Simulation summary

crystal & symmetry & system & method & remark & result \\
\hline
bare TiSi2(001) in the C54 phase & - & reaction Ru(chd)(CO)3 → Ru(CO)3* + chd* (with further changes of bonds; Ru(chd)(CO)3 = tricarbonyl(1,3-cyclohexadiene)ruthenium), 1.57 nm² supercell, gas pressure 10 Pa & transition-state theory on r2SCAN+rVV10 & this method missed its lab check on sticking probabilities; a lower path may exist; includes a rearrangement of the surface; other bonds change too; the adsorbed molecule has a nearly broken bond; the slab has a lower form & log10(A / s⁻¹) for the reaction from the adsorbed state at 250 °C 13.8; lg(k/s⁻¹) for the reaction starting from the adsorbed state, 250 °C 6.6 \\
cubic ordered InAs0.25P0.75 & P-43m & Al interstitial defect, chemically ordered alloy, growth conditions giving the lowest formation energy, Δμ(Al) = -0.76 eV with respect to elemental Al & r2SCAN+rVV10 with HSE06 band edges & a lower state may be missing; not checked against measurements & charge-state +2 formation energy (E_F at the VB maximum) 1.30 eV; charge-state +1 formation energy (E_F at the VB maximum) 2.33 eV \\
SiH3Cl adsorbed on the (110) facet of Mo3Si with Si as the terminating layer & - & - & RPBE//rev-vdW-DF2 & the same calculation in rev-vdW-DF2 missed its lab check & adsorption energy E_ads (negative = bound) -0.90 eV; energy of formation from SiH4(g), HCl(g) and H2(g) -1.58 eV \\
substitutional Al on the Hf site in the TiN(111)/orthorhombic Hf0.5Zr0.5O2/TiN(111) stack with 5.6 extra O atoms per nm² & - & in orthorhombic Hf0.5Zr0.5O2, 3.1 Å from the outermost electrode plane at interface 1, site coordinated by 7 O, areal density 6.3×10¹³ cm⁻² & r²SCAN & one site in one model & Bader electron transfer from the defect to the electrode -0.39; d_min of the Al atom (bond to O) 1.83 Å; atoms-in-molecules (AIM) net charge on the aluminum atom 2.58 e \\